We ran PBEsol on rescaled RPBE geometries on oxygen in an interstitial position in cobalt (Fm-3m) (FM, at 1 bar O2, compound formation neglected) (remark: the same calculation in RPBE missed its lab check on heats of solution; beyond the dilute limit, so only a formal value) and found that its common logarithm of the equilibrium O-to-host atom ratio in solid solution at 100 °C is 0.9 and its common logarithm of the equilibrium O-to-host atom ratio in solid solution at 400 °C is -1.6. We ran DFT (r2SCAN) on oxygen in an interstitial position in trinickel aluminide (Pm-3m) (P_O2 = 1 bar, solid solution only, compounds not considered) (remark: not checked against measurements; run without spin, though r2SCAN would give the crystal moments) and found that its common logarithm of the equilibrium O-to-host atom ratio in solid solution at 800 °C is -2.9. We ran r2SCAN+rVV10 on rescaled r2SCAN geometries on oxygen in an interstitial position in AlN2Ti (I4_1/amd) (O kicks out one N and occupies its site, H2O and H2 partial pressures of 1 bar each, neglecting compound formation) (remark: not checked against measurements) and found that its common logarithm of the equilibrium O-to-host atom ratio in solid solution at 100 °C is -39.6, its common logarithm of the equilibrium O-to-host atom ratio in solid solution at 400 °C is -22.9 and its common logarithm of the equilibrium O-to-host atom ratio in solid solution at 800 °C is -15.0. When oxygen in an interstitial position in titanium nitride (Fm-3m) (P_O2 = 1 bar, solid solution only, compounds not considered) is calculated with r2SCAN+rVV10 on rescaled r2SCAN geometries (remark: not checked against measurements), the common logarithm of the equilibrium O-to-host atom ratio in solid solution at 100 °C is -31.8, the common logarithm of the equilibrium O-to-host atom ratio in solid solution at 400 °C is -19.9 and the common logarithm of the equilibrium O-to-host atom ratio in solid solution at 800 °C is -14.4. We ran r2SCAN+rVV10 on rescaled r2SCAN geometries on oxygen in an interstitial position in platinum (Fm-3m) (P_O2 = 1 bar, solid solution only, compounds not considered) (remark: the same calculation in r2SCAN missed its lab check on heats of solution; run without spin, though r2SCAN would give the crystal moments) and found that its common logarithm of the equilibrium O-to-host atom ratio in solid solution at 100 °C is -24.3, its common logarithm of the equilibrium O-to-host atom ratio in solid solution at 400 °C is -15.5 and its common logarithm of the equilibrium O-to-host atom ratio in solid solution at 800 °C is -11.4. We ran RPBE on rescaled r2SCAN geometries on oxygen in an interstitial position in dititanium nitride (P4_2/mnm) (P_O2 = 1 bar, solid solution only, compounds not considered) (remark: not checked against measurements; beyond the dilute limit, so only a formal value) and found that its common logarithm of the equilibrium O-to-host atom ratio in solid solution at 100 °C is 41.9, its common logarithm of the equilibrium O-to-host atom ratio in solid solution at 400 °C is 21.1 and its common logarithm of the equilibrium O-to-host atom ratio in solid solution at 800 °C is 11.5. When O trapped at a vacancy in palladium (Fm-3m) (vacancies in thermal equilibrium, O2 partial pressure of 1 bar, neglecting compound formation) is calculated with r2SCAN+rVV10 on rescaled r2SCAN geometries (remark: not checked against measurements; run without spin, though r2SCAN would give the crystal moments), the common logarithm of the equilibrium O-to-host atom ratio in solid solution at 100 °C is -17.2, the common logarithm of the equilibrium O-to-host atom ratio in solid solution at 400 °C is -11.2 and the common logarithm of the equilibrium O-to-host atom ratio in solid solution at 800 °C is -8.3. When oxygen in an interstitial position in copper dialuminide (I4/mcm) (P_H2O = P_H2 = 1 bar, solid solution only, compounds not considered) is calculated with DFT (r2SCAN) (remark: not checked against measurements; beyond the dilute limit, so only a formal value), the common logarithm of the equilibrium O-to-host atom ratio in solid solution at 100 °C is 20.8, the common logarithm of the equilibrium O-to-host atom ratio in solid solution at 400 °C is 10.4 and the common logarithm of the equilibrium O-to-host atom ratio in solid solution at 800 °C is 5.7. When oxygen in an interstitial position in cobalt monosilicide (P2_13) (P_H2O = P_H2 = 1 bar, solid solution only, compounds not considered) is calculated with PBEsol on rescaled r2SCAN geometries (remark: not checked against measurements), the common logarithm of the equilibrium O-to-host atom ratio in solid solution at 100 °C is -51.6, the common logarithm of the equilibrium O-to-host atom ratio in solid solution at 400 °C is -29.6 and the common logarithm of the equilibrium O-to-host atom ratio in solid solution at 800 °C is -19.3. We ran PBEsol on rescaled r2SCAN geometries on oxygen in an interstitial position in titanium trialuminide (I4/mmm) (P_O2 = 1 bar, solid solution only, compounds not considered) (remark: not checked against measurements; beyond the dilute limit, so only a formal value) and found that its common logarithm of the equilibrium O-to-host atom ratio in solid solution at 100 °C is 26.9, its common logarithm of the equilibrium O-to-host atom ratio in solid solution at 400 °C is 13.0 and its common logarithm of the equilibrium O-to-host atom ratio in solid solution at 800 °C is 6.7. When interstitial O in Al (Fm-3m) (under 1 bar each of H2O and H2, if no compound forms) is calculated with RPBE on rescaled r2SCAN geometries (remark: the same calculation in r2SCAN missed its lab check on heats of solution; beyond the dilute limit, so only a formal value), the common logarithm of the equilibrium O-to-host atom ratio in solid solution at 100 °C is 8.2, the common logarithm of the equilibrium O-to-host atom ratio in solid solution at 400 °C is 3.7 and the common logarithm of the equilibrium O-to-host atom ratio in solid solution at 800 °C is 1.8. When oxygen in an interstitial position in titanium diboride (P6/mmm) (P_H2O = P_H2 = 1 bar, solid solution only, compounds not considered) is calculated with RPBE on rescaled r2SCAN geometries (remark: not checked against measurements), the common logarithm of the equilibrium O-to-host atom ratio in solid solution at 100 °C is -70.1, the common logarithm of the equilibrium O-to-host atom ratio in solid solution at 400 °C is -39.9 and the common logarithm of the equilibrium O-to-host atom ratio in solid solution at 800 °C is -25.8.